| Formula | Symmetry | System | Method | Specific surface energy [J/m^2] |
|---|---|---|---|---|
| rhombohedral Mg4RhPd2Au(11-20) surface | R-3m, #166 | d_slab = 8.9 Å | PBEsol | 1.26 |
| monoclinic MgBe2Se3(010) surface | Cc, #9 | d_slab = 17.3 Å | PET-MAD-S 1.6 (machine-learned potential) | 0.53 |